First-principles data

Q: What does transition-state theory on rev-vdW-DF2//r2SCAN+rVV10 (no better than guessing on published processes) give for the initial uptake of tricarbonyl(1,3-cyclohexadiene)ruthenium after the inhibitor butanal (100 Pa; a layer with a one-molecule gap in each cell wherever it stays) on bare Ru(0001) vs. a-SiO2 (4.1 OH/nm²) (under 10 Pa of precursor) (remark: this method missed its lab check on sticking probabilities; first steps on ideal surfaces, not a film's selectivity; one patch of a glass that a learned potential made; the limits are for a further step that takes 1 s or no time; the slab has a lower form; this approach missed its lab check on selectivity; uptake on Ru(0001) may be too high; uptake on SiO2 may be too low)?
A: The lower limit of log10 r_uptake(Ru(0001)) − log10 r_uptake(SiO2) at 150 °C is -3.3, the lower limit of log10 r_uptake(Ru(0001)) − log10 r_uptake(SiO2) at 250 °C is -3.1, the lower limit of log10 r_uptake(Ru(0001)) − log10 r_uptake(SiO2) at 350 °C is -3.0, the upper end of the range of log10(rate on Ru(0001) / rate on SiO2) for uptake at 150 °C is 6.0, the upper end of the range of log10(rate on Ru(0001) / rate on SiO2) for uptake at 250 °C is 6.2 and the upper end of the range of log10(rate on Ru(0001) / rate on SiO2) for uptake at 350 °C is 4.7.